Calculated properties

Calculations on a shorted capacitor of tetragonal (P4mm) PbTiO3 (001) between RuO2-ended SrRuO3(001) electrodes (17 cation planes thick, ending in PbO, at -2% biaxial strain, cubic perovskite SrRuO3 strained to fit the film, abrupt single-domain model, at the interface that the polarization points toward) with r²SCAN+rVV10 (remark: not checked against measurements) yield a number of contacts from film O to electrode Ru, normalized by interface area of 6.9 per nm², a minimum d(O–Ru) across the interface (film O, electrode Ru) of 2.24 Å, an average O(film)–Ru(electrode) contact distance of 2.24 Å, a number of contacts from film Pb to electrode O, normalized by interface area of 27.7 per nm², a minimum d(Pb–O) across the interface (film Pb, electrode O) of 2.51 Å and an average Pb(film)–O(electrode) contact distance of 2.51 Å.
Calculations on a short-circuited Ru(0001)/Hf0.5Zr0.5O2(111)/Ru(0001) capacitor with a polar Pca2_1 film (6 cation planes thick, ordered alloy, hcp Ru strained to fit the film, abrupt single-domain model, polarization counted from cubic fluorite, with Nb in place of all the outermost cations and 1/2 O added for each outermost cation at its top interface, polarized away from the top interface, at the interface that the polarization points away from) with r²SCAN+rVV10 (remark: not checked against measurements; the film reconstructed here) yield a number of contacts from film O to electrode Ru, normalized by interface area of 11.0 per nm², a minimum d(O–Ru) across the interface (film O, electrode Ru) of 1.94 Å, an average O(film)–Ru(electrode) contact distance of 2.18 Å, a number of contacts from film Nb to electrode Ru, normalized by interface area of 6.6 per nm², a minimum d(Nb–Ru) across the interface (film Nb, electrode Ru) of 3.54 Å and an average Nb(film)–Ru(electrode) contact distance of 3.65 Å.
With r²SCAN+rVV10, we obtain for a short-circuited metal-ferroelectric-metal capacitor of P4mm BaTiO3(001) with RuO2-terminated SrRuO3(001) as the metal (17 cation planes thick, ending in BaO, at -1% biaxial strain, cubic perovskite SrRuO3 strained to fit the film, abrupt single-domain model, at the interface that the polarization points away from) (remark: not checked against measurements) a number of contacts from film O to electrode Ru, normalized by interface area of 6.5 per nm², a minimum d(O–Ru) across the interface (film O, electrode Ru) of 1.98 Å, an average O(film)–Ru(electrode) contact distance of 1.98 Å, a number of contacts from film Ba to electrode O, normalized by interface area of 26.0 per nm², a minimum d(Ba–O) across the interface (film Ba, electrode O) of 2.90 Å and an average Ba(film)–O(electrode) contact distance of 2.90 Å.